Computed values

With r²SCAN, we obtain for TiTa2N3 [P63/mmc] an E_f of -1.5 eV atom⁻¹.